MS0 gives monoclinic Sc6GeTe3S2 (C2) (remark: doubtful: it includes the strain energy of another functional's geometry) a mixing energy relative to Sc6GeS5 and Sc6GeTe5 in the C2/m structure of 50.16 meV per atom.